Calculated properties

At the r2SCAN+rVV10 level, Pd_6/NiAl(110) (clean surface) (lowest flat-lying form) shows a shortest Pd-Pd distance within the cluster of 2.73 Å, a shortest distance to a surface Al atom of 2.39 Å, a net Bader charge on the cluster of -4.00 e, a net Hirshfeld spin moment on the cluster of 0.0 μB and an adhesion energy against the free cluster frozen in this shape (positive if bound) of 17.09 eV.